Computed values

Y4Ga2O9 (space group P21/c) was studied in HSE06, where its calculated minimum direct band gap equals 5.33 eV.

Within HSE06, Ruddlesden–Popper Sn2Ba3O7 is found to have a calculated minimum direct band gap of 3.87 eV.